Simulation summary

RPBE on rescaled r²SCAN geometries run on TiSi (space group Pnma), V_Ti–F complex (remark: not checked against measurements) finished: log10 of the vacancy concentration per host atom required to trap 50% of the F at 100 °C = -20.0, log10 of the vacancy concentration per host atom required to trap 50% of the F at 400 °C = -11.4, log10 of the vacancy concentration per host atom required to trap 50% of the F at 800 °C = -7.4